[PBE0@PBE] gallium selenide, 2D sheet, biaxially strained in plane by +1.6%: E_vac − E_CBM = 3.36 eV